Simulation summary

a-In2O3, O atom (of a hydroxyl; neighbours In at 2.08 Å (which has 4 O), In at 2.31 Å (5 O); H at 0.968 Å; 0.97 Å from the defect) at interstitial H (charge -1; as a hydroxyl; nearest metals In at 2.7 Å, In at 2.8 Å, In at 2.9 Å, In at 3.2 Å and In at 3.7 Å); HSE06 ΔSCF on r²SCAN geometries (remark: a learned potential made the glass; metals trap two of the electrons, and in HSE06 such forms are almost never as stable as charge +1; without the cell's charged background, about 0.2 eV higher per unit of positive charge); O 1s XPS binding energy shift vs. the mean over O atoms in the defect-free film: 0.90 eV
H_Ir in Ir(100) (site depth 1.8 Å), H displaced to one side of the vacant site, energy includes forming the vacancy; BEEF-vdW on rescaled rev-vdW-DF2 geometries (remark: the same calculation in rev-vdW-DF2 missed its lab check on pure metals; the real surface reconstructs, unlike this one; metastable, as the impurity lies lower away from the site); substitution energy of H for Ir, H from gaseous ½ H2, Ir returned to solid Ir: 1.94 eV; E_segr from a like site at 3.8 Å depth to this site (negative if exothermic): -0.26 eV
amorphous InZnO_x (In/Zn = 1/3), metal with a share of the trapped electrons at an O vacancy holding one H (charge -1; with two electrons trapped on metals); r²SCAN ΔSCF (remark: not checked against measurements; a learned potential made the glass; without the cell's charged background, about 0.2 eV higher per unit of positive charge; most sites may ionize in a larger cell; some sites aren't minima in HSE06; some sites include a lasting rearrangement of the glass; most sites are probably less stable than at charge +1); avg. ΔBE(In 3d) (21 In sites, vs. mean In BE of the defect-free film): -0.42 eV; In 3d BE shift vs. the defect-free film's In mean (lowest of 21 In sites): -0.86 eV; In 3d BE shift vs. the defect-free film's In mean (highest of 21 sites occupied by In): -0.03 eV; mean In 3d core-level binding-energy shift over the 3 sites bonded to 3 O (relative to the In mean in the defect-free film): -0.26 eV; mean In 3d core-level binding-energy shift over the 11 sites bonded to 4 O (relative to the In mean in the defect-free film): -0.47 eV; mean In 3d core-level binding-energy shift over the 3 sites bonded to 5 O (relative to the In mean in the defect-free film): -0.47 eV
MoOBr adsorbed on Si-terminated Mo3Si(110) precovered with 11.8 O per nm², 1.35 nm² cell; RPBE//rev-vdW-DF2 (remark: the same calculation in rev-vdW-DF2 missed its lab check on clean surfaces; the surface itself rearranges; the layer rearranges into a higher form than its reference, and a lower one may exist; the layer has a lower arrangement that the search missed); surface binding energy of the adsorbate, E_b (negative if bound): -3.06 eV; adsorption energy difference from the bare surface (positive if weaker): 0.92 eV
short-circuited metal-ferroelectric-metal capacitor with (001)-oriented Pca21 Hf0.5Zr0.5O2 and RuAl(110) electrodes, 8 cation planes thick, ordered alloy, CsCl-type RuAl strained to fit the film, abrupt single-domain model, polarization counted from cubic fluorite, with 1 O removed for each outermost cation at its top interface, at the top electrode; PBEsol with a finer k-mesh on r²SCAN+rVV10 geometries (remark: the same calculation in r2SCAN+rVV10 missed its lab check; a band edge may be pinned at the Fermi level; includes any change in the interface's bonding); n-type Schottky barrier for P away from the electrode relative to P toward it: 1.00 eV
gaseous PHF, name: fluorohydridophosphorus; binary-encounter-Bethe (BEB) theory on Hartree-Fock orbitals with an ωB97M-V threshold (remark: this method missed its lab check); total electron-impact ionization cross section at the peak: 4.53 Å²
SiO2(101) surface (α-cristobalite) bearing 4.9 OH/nm² as single silanols, reaction O-Mn(EtCp)* + H2O → O-Mn(OH)* + EtCpH (co-reactant's ligand exchange; following O-H* + Mn(EtCp)2 → O-Mn(EtCp)* + EtCpH; the grafted Mn is bonded to one O and one OH of the surface), 1.63 nm² supercell; transition-state theory on HSE06-D3(BJ)//r²SCAN+rVV10 (remark: r2SCAN+rVV10 missed its lab check on barriers; the products lie above the transition state); log10 of the number of barrier crossings per second per free site from the gas at 1 Torr, 100 °C: 2.7; log10 of the number of barrier crossings per second per free site from the gas at 1 Torr, 200 °C: 2.5; log10 of the number of barrier crossings per second per free site from the gas at 1 Torr, 300 °C: 2.4; log10 of the number of barrier crossings per second per free site from the gas at 1 Torr, 400 °C: 2.3; log10 k_ads→TS (k in s⁻¹) at 100 °C: 4.4; log10 k_ads→TS (k in s⁻¹) at 200 °C: 6.0
gaseous TaCl4(hfac), name: tetrachloro(hexafluoroacetylacetonato)tantalum; PBE0-D3(BJ)//ωB97X-D3(BJ) (remark: not checked against measurements); vertical ionization energy: 10.26 eV; IP_ad: 9.78 eV; vertical electron affinity: 2.89 eV; electron affinity E(optimized neutral) − E(optimized anion): 3.42 eV; anion vertical detachment energy: 4.03 eV